compound, space group, system, theory, remark, result
Rb2InAuH6, I4/mmm, -, PET-MAD-S 1.6 (machine-learned potential), -, min. optical phonon freq. at Γ (imag. as negative) 83.13 1/cm
Ni2CoSi, F-43m, -, MACE-MPA-0 (machine-learned potential), -, min. optical phonon freq. at Γ (imag. as negative) 195.5 1/cm
barium gold germanide BaAu2Ge, No. 194, -, SevenNet-l3i5 (machine-learned potential), -, min. optical phonon freq. at Γ (imag. as negative) 28.77 1/cm
intermetallic Ni2PdIn2, No. 156, -, hybrid DFT (HSE06), -, min. optical phonon freq. at Γ (imag. as negative) 64.29 1/cm
Fe3Se3S, No. 166, -, DFT (PBEsol), doubtful, min. optical phonon freq. at Γ (imag. as negative) -82.66 1/cm
Ca2LaYGa4Si4, No. 12, -, MACE-MPA-0 (machine-learned potential), -, min. optical phonon freq. at Γ (imag. as negative) 73.48 1/cm
intermetallic TiNi5, No. 65, -, DFT (PBEsol), -, min. optical phonon freq. at Γ (imag. as negative) 186.8 1/cm
barium cobalt indium oxide BaCo4InO7, No. 216, -, MACE-MPA-0 (machine-learned potential), -, min. optical phonon freq. at Γ (imag. as negative) -86.39 1/cm
strontium gold phosphide Sr2AuP, No. 160, -, WC, -, min. optical phonon freq. at Γ (imag. as negative) 65.02 1/cm
Rb2ScSbS4, No. 10, -, SevenNet-0 (machine-learned potential), -, min. optical phonon freq. at Γ (imag. as negative) -65.11 1/cm
Cs2HI, No. 127, biaxially strained by -0.5% in the (001) plane, PET-OMAD-S+D3(BJ) (machine-learned potential), -, min. optical phonon freq. at Γ (imag. as negative) -33.17 1/cm
Y5SiSe4, No. 87, -, MACE-MPA-0 (machine-learned potential), -, min. optical phonon freq. at Γ (imag. as negative) 75.02 1/cm
PbZnSSe, P63mc, -, DFT (PBEsol), -, min. optical phonon freq. at Γ (imag. as negative) -25.15 1/cm
H8Co3P2O12, No. 14, -, CHGNet 0.3.0 (machine-learned potential), -, min. optical phonon freq. at Γ (imag. as negative) 40.06 1/cm
copper bismuth telluride CuBiTe3, No. 36, -, MACE-MPA-0 (machine-learned potential), -, min. optical phonon freq. at Γ (imag. as negative) 17.23 1/cm
C8H10N2, No. 14, -, r²SCAN+D3(BJ), -, min. optical phonon freq. at Γ (imag. as negative) 48.03 1/cm
intermetallic MgTaRh2, No. 123, -, DFT (PBEsol), -, min. optical phonon freq. at Γ (imag. as negative) 110.9 1/cm; reflectivity R(λ = 589 nm) 51.77 %; index of refraction at 589 nm 3.182; imaginary part of the refractive index at 589 nm 2.983; index of refraction at 193 nm 1.342; imaginary part of the refractive index at 193 nm 2.496
intermetallic Y2Pt10Cd3Ga, No. 38, -, PET-OMat-S (machine-learned potential), -, min. optical phonon freq. at Γ (imag. as negative) 54.26 1/cm
V2RhPd, P4/mmm, -, hybrid DFT (HSE06), -, min. optical phonon freq. at Γ (imag. as negative) 99.44 1/cm
titanium selenide Ti3Se, No. 63, -, hybrid DFT (HSE06), -, min. optical phonon freq. at Γ (imag. as negative) 109.7 1/cm
scandium hafnium tantalum carbide ScHf2TaC4, No. 10, -, PET-OMAD-S (machine-learned potential), -, min. optical phonon freq. at Γ (imag. as negative) 123.0 1/cm
Mg2HfAsO6, R3, -, SevenNet-0 (machine-learned potential), -, min. optical phonon freq. at Γ (imag. as negative) 142.6 1/cm
cobalt gallium germanide Co4Ga3Ge, No. 166, -, DFT (PBEsol), -, min. optical phonon freq. at Γ (imag. as negative) 102.8 1/cm
uranium silver antimonide UAgSb2, No. 129, -, DFT (PBEsol), -, min. optical phonon freq. at Γ (imag. as negative) 54.08 1/cm
intermetallic RhNi5Cu4, No. 123, -, PET-OMat-S (machine-learned potential), -, min. optical phonon freq. at Γ (imag. as negative) 61.88 1/cm
SnPAs2, No. 160, -, rVV10, -, min. optical phonon freq. at Γ (imag. as negative) 37.88 1/cm
PuOF, P4/nmm, -, PET-OMat-S (machine-learned potential), -, min. optical phonon freq. at Γ (imag. as negative) 93.00 1/cm
C14N2H6SeS, P1, at 6 GPa, r²SCAN+D3(BJ), -, min. optical phonon freq. at Γ (imag. as negative) 65.98 1/cm
intermetallic Fe7Ni, No. 47, -, PET-OMat-S (machine-learned potential), -, min. optical phonon freq. at Γ (imag. as negative) 96.03 1/cm
indium aluminum oxide In3AlO, No. 221, -, MACE-MPA-0 (machine-learned potential), -, min. optical phonon freq. at Γ (imag. as negative) 48.49 1/cm
yttrium ruthenium antimonide Y3Ru4Sb, No. 166, -, SevenNet-0 (machine-learned potential), -, min. optical phonon freq. at Γ (imag. as negative) 70.75 1/cm
Ru2NiGeSi2, No. 123, -, SevenNet-l3i5 (machine-learned potential), -, min. optical phonon freq. at Γ (imag. as negative) 48.04 1/cm